Computed values

r2SCAN+rVV10 run on isolated Ru adatom on Mo(110) with 25% Al in the top layer (remark: the added element's arrangement is assumed) finished: minimum adatom–Mo distance in the ground-state adsorption geometry = 2.36 Å, adatom height at the lowest-energy site, relative to the outermost atom of the clean surface = 1.54 Å, QTAIM (Bader) charge at the minimum-energy site = -0.95 e, absolute value of the Hirshfeld-projected spin moment on the adatom, most stable site = 0.00 μ_B